{"formula": "Sn₂CrSr₃O₉", "sg": "C2/m, no. 12", "xc": "r²SCAN+U", "hole mass along the b-axis [mₑ]": 5.0, "effective mass of holes at 3° to the c-axis [mₑ]": 6.1, "effective hole mass along a direction tilted 3° from the normal to the b–c plane [mₑ]": 14}
{"formula": "Al₄Cu₇Mn", "sg": "P1̄, no. 2", "xc": "r²SCAN", "enthalpy of formation [eV/atom]": -0.18}
{"formula": "SnPt₁₂Y₃", "sg": "P4/mmm, no. 123", "xc": "r²SCAN", "mean atoms-in-molecules (AIM) basin volume for Y [Å3]": 12.1, "mean atoms-in-molecules (AIM) basin volume for Pt [Å3]": 18.5, "mean atoms-in-molecules (AIM) basin volume for Sn [Å3]": 13.6}
{"formula": "YMg7Ni5", "sg": "Imm2", "xc": "r²SCAN", "volume-normalised absorption cross-section of a small spherical particle in water over 400–700 nm [μm²/μm³]": 18, "volume-normalised absorption cross-section of a small spherical particle in water over 700–1350 nm [μm²/μm³]": 5.0}
{"formula": "CuCa", "sg": "Pnma, no. 62", "xc": "r²SCAN", "atomic volume [Å3/atom]": 23.6}
{"formula": "ScHgCsSe₃", "sg": "Cmcm, no. 63", "xc": "r²SCAN+rVV10", "Vzz at the Cs nucleus [×10²¹ V/m²]": 8.01, "EFG asymmetry parameter η at the Cs site": 0.20, "magnitude of the Cs quadrupole coupling constant [MHz]": 0.665, "maximum cesium nuclear quadrupole resonance (NQR) frequency [MHz]": 0.142, "Vzz at the Sc nucleus [×10²¹ V/m²]": 2.52, "EFG asymmetry parameter η at the Sc site": 0.04}
{"formula": "Al₄Pt₃PdY₂", "sg": "P4̄m2, no. 115", "xc": "r²SCAN", "unscreened free-electron (Drude) plasma energy [eV]": 4.39, "unscreened plasma energy (minimum over polarisation directions) [eV]": 3.01, "lowest volume plasmon energy Ep [eV]": 14.71, "plasmonic quality factor −ε1/ε2 at 633 nm": 0.64, "opaque-surface solar absorptance α_sol [%]": 35, "T_vis of a 10 nm film [%]": 37}
{"formula": "Sc3Ir2Ga9", "sg": "Immm", "xc": "r²SCAN", "Ga 4p electron count per atom (filled states)": 2.3, "centre of gravity of the occupied Ga 4p states with respect to the Fermi energy [eV]": -4.27}
{"formula": "ThSi (thorium monosilicide)", "sg": "Pnma, no. 62", "xc": "r²SCAN", "bulk modulus B0 [GPa]": 99}
{"formula": "CaPt2AlSi", "sg": "I-4m2", "xc": "r²SCAN", "reflectance at 450 nm [%]": 55, "reflectance at 550 nm [%]": 71, "reflectance at 633 nm [%]": 74, "reflectance at 650 nm [%]": 74}
{"formula": "HgMgCaCl₆", "sg": "P3̄1c, no. 163", "xc": "r²SCAN+rVV10", "enthalpy of formation [eV/atom]": -1.93}
{"formula": "VScF₇", "sg": "Cmcm, no. 63", "xc": "r²SCAN+U shifted to the HSE06 gap", "direct absorption onset at α = 1 μm⁻¹ [eV]": 5.58, "calculated absorption onset energy minus bandgap [eV]": 1.92, "direct absorption onset at α = 10 μm⁻¹ [eV]": 5.64, "absorption coefficient at 589 nm from direct transitions [per μm]": 0.00, "ideal solar cell efficiency η (thickness L = 0.5 μm, direct absorption) [%]": 0.1}
{"formula": "Bi₂AcRb₃O₆", "sg": "P3̄m1, no. 164", "xc": "HSE", "calculated energy band gap [eV]": 4.01}
{"formula": "Pt2Ga2Bi", "sg": "I4/mmm", "xc": "r²SCAN", "unscreened free-electron (Drude) plasma energy [eV]": 6.22, "unscreened plasma energy (minimum over polarisation directions) [eV]": 4.76, "lowest volume plasmon energy Ep [eV]": 15.50, "plasmonic quality factor −ε1/ε2 at 633 nm": 0.59, "opaque-surface solar absorptance α_sol [%]": 32, "T_vis of a 10 nm film [%]": 23}
{"formula": "Bi", "sg": "Cmmm", "xc": "r²SCAN+rVV10", "Bi 6s PDOS at EF (states/eV/Bi atom)": 0.041, "Bi 6p PDOS at EF (states/eV/Bi atom)": 0.44}
{"formula": "GaZn₂La₄", "sg": "R3̄m, no. 166", "xc": "r²SCAN", "La 5d PDOS at EF (states/eV/La atom)": 1.20, "La 4f PDOS at EF (states/eV/La atom)": 0.094, "Zn 3d PDOS at EF (states/eV/Zn atom)": 0.019, "Ga 4s PDOS at EF (states/eV/Ga atom)": 0.039, "Ga 4p PDOS at EF (states/eV/Ga atom)": 0.19}